When monoclinic Ag1 F6 Mg1 Pd1 (C2/c, #15) is calculated with r2SCAN shifted to the HSE06 gap, the theoretical E_onset − Eg is 0.11 eV and the direct optical absorption coefficient α at λ = 589 nm is 18 per μm.
We ran r2SCAN shifted to the HSE06 gap on Ca2NbO4 (Pbam) and found that its theoretical E_onset − Eg is 0.04 eV, its E_onset (direct absorption, α = 10/μm) is 3.21 eV, its direct optical absorption coefficient α at λ = 589 nm is 2.0 per μm and its maximum theoretical PV efficiency for a 0.5-micrometer-thick absorber (direct absorption only) is 14.9 %.
We ran r2SCAN shifted to the HSE06 gap on NaTeF6 (P312) and found that its theoretical E_onset − Eg is 0.26 eV, its E_onset (direct absorption, α = 10/μm) is 1.81 eV, its direct optical absorption coefficient α at λ = 589 nm is 0.00 per μm and its maximum theoretical PV efficiency for a 0.5-micrometer-thick absorber (direct absorption only) is 4.7 %.
When monoclinic Cl2 Pu1 S2 (C2/m, #12) is calculated with r2SCAN+rVV10 shifted to the HSE06 gap, the theoretical E_onset − Eg is 0.18 eV and the direct optical absorption coefficient α at λ = 589 nm is 24 per μm.
When monoclinic La1 Li2 Pu1 Se4 (P2/m, #10) is calculated with r2SCAN+rVV10 shifted to the HSE06 gap, the theoretical E_onset − Eg is 0.15 eV.
We ran r2SCAN+U shifted to the HSE06 gap on monoclinic Co1 O7 P2 (P2_1, #4) and found that its theoretical E_onset − Eg is 0.03 eV, its E_onset (direct absorption, α = 10/μm) is 2.61 eV, its direct optical absorption coefficient α at λ = 589 nm is 0.00 per μm and its maximum theoretical PV efficiency for a 0.5-micrometer-thick absorber (direct absorption only) is 13.0 %.
We ran r2SCAN+rVV10 shifted to the HSE06 gap on monoclinic Cs1 Li3 Np2 S6 (C2/m, #12) and found that its theoretical E_onset − Eg is 0.11 eV, its E_onset (direct absorption, α = 10/μm) is 3.26 eV, its direct optical absorption coefficient α at λ = 589 nm is 0.00 per μm and its maximum theoretical PV efficiency for a 0.5-micrometer-thick absorber (direct absorption only) is 17.9 %.
When rhombohedral Cs1 F6 Po1 (R-3m, #166) is calculated with r2SCAN shifted to the HSE06 gap, the theoretical E_onset − Eg is 0.06 eV, the E_onset (direct absorption, α = 10/μm) is 1.73 eV and the maximum theoretical PV efficiency for a 0.5-micrometer-thick absorber (direct absorption only) is 6.6 %.
We ran r2SCAN shifted to the HSE06 gap on TlFeVS3 (P21/m) and found that its theoretical E_onset − Eg is 0.11 eV, its E_onset (direct absorption, α = 10/μm) is 1.54 eV, its direct optical absorption coefficient α at λ = 589 nm is 18 per μm and its maximum theoretical PV efficiency for a 0.5-micrometer-thick absorber (direct absorption only) is 30.2 %.
We ran r2SCAN shifted to the HSE06 gap on K2RhO3 (P63/mcm) and found that its theoretical E_onset − Eg is 0.01 eV, its E_onset (direct absorption, α = 10/μm) is 1.67 eV and its maximum theoretical PV efficiency for a 0.5-micrometer-thick absorber (direct absorption only) is 29.4 %.
When ThCr2Si2-type RbCo2Se2 is calculated with r2SCAN shifted to the HSE06 gap, the theoretical E_onset − Eg is 0.12 eV, the E_onset (direct absorption, α = 10/μm) is 1.85 eV, the direct optical absorption coefficient α at λ = 589 nm is 28 per μm and the maximum theoretical PV efficiency for a 0.5-micrometer-thick absorber (direct absorption only) is 28.4 %.
When C12H16I3KMnO15 (P1) is calculated with r2SCAN+U+rVV10 shifted to the HSE06 gap, the theoretical E_onset − Eg is 0.55 eV and the maximum theoretical PV efficiency for a 0.5-micrometer-thick absorber (direct absorption only) is 3.5 %.